graphite(0001) surface, one impact of a neutral 5 eV Ar atom, incident at 45° from the normal, on a line that passes 2.00 Å from C at the top and 1.01 Å from C at the top, slab at 0 K by r2SCAN molecular dynamics (remark: one trajectory, not a mean) -> greatest depth of the Ar (below the host's highest atom, negative above it) -2.00 Å, closest approach of the projectile to any C atom 2.41 Å